Calculated properties

Calculations on substitutional Bi on the As site at the Ga-core 90° Shockley partial in gallium monoarsenide (F-43m) (Burgers vector 1/6⟨112⟩, line along ⟨110⟩, glide plane (111), core structure: glide set, with the double-period reconstruction, one defect per 16.0 Å of line) with r²SCAN (remark: not checked against measurements) yield a transition level above the bulk valence band (+2/0, at the core) of 0.31 eV.

Calculations on interstitial Mo at the Frank partial of interstitial type in Si (Fd-3m) (Burgers vector 1/3⟨111⟩, line along ⟨110⟩, fault plane (111), core structure: 5/7 ring, with every atom fourfold, one defect per 15.4 Å of line) with r²SCAN (remark: not checked against measurements) yield a transition level above the bulk valence band (+1/0, in the bulk) of 0.08 eV.

With r²SCAN, we obtain for Ni interstitial at the Si-core 30° basal Shockley partial dislocation in carborundum (P6$_{3}$mc) (4H polytype, Burgers vector 1/3⟨1-100⟩, line along ⟨11-20⟩, glide plane (0001), core structure: glide set, with its core atoms paired along the line, one defect per 12.3 Å of line) (remark: not checked against measurements) a transition level above the bulk valence band (+1/0, at the core) of 1.01 eV and a transition level above the bulk valence band (+1/0, in the bulk) of 0.23 eV.